Formula & Symmetry & System & Theory & Remark & Result \\
\hline
YAG (YAG) & - & substitutional gold impurity at the yttrium site & DD-RSH-CAM & - & nearest-neighbour Au–O distance, charge state +2 2.03 Å; off-center displacement of Au (charge state +2) 0.08 Å; nearest-neighbour Au–O distance, charge state +1 2.03 Å; off-center displacement of Au (charge state +1) 0.03 Å; nearest-neighbour Au–O distance, charge state 0 2.07 Å; off-center displacement of Au (charge state 0) 0.01 Å \\
cubic scandium oxide & Ia$\bar{3}$ & gold in an interstitial position & HSE & - & nearest-neighbour Au–O distance, charge state +5 1.98 Å; nearest-neighbour Au–O distance, charge state +4 1.99 Å; nearest-neighbour Au–O distance, charge state +3 1.99 Å; nearest-neighbour Au–O distance, charge state +2 2.01 Å; nearest-neighbour Au–O distance, charge state +1 1.99 Å; nearest-neighbour Au–O distance, charge state -1 2.27 Å \\
Dy2O3 & Ia-3 & interstitial Au & r²SCAN & this charge state isn't settled & nearest-neighbour Au–O distance, charge state -2 2.49 Å \\
ordered Mg$_{0.5}$Zn$_{0.5}$O & Pmc2$_{1}$ & substitutional gold impurity at the zinc site, chemically ordered alloy & r²SCAN & this charge state isn't settled & nearest-neighbour Au–O distance, charge state +1 2.09 Å; off-center displacement of Au (charge state +1) 0.31 Å \\
β-gallium oxide & C2/m & gold in an interstitial position & r²SCAN & - & nearest-neighbour Au–O distance, charge state -1 2.30 Å \\